When WZnAl2 in I-4m2 (+2% biaxial strain in the (001) plane) is calculated with DFT (r2SCAN), the lowest zone-centre optic mode frequency (negative when imaginary) is 137.2 cm-1.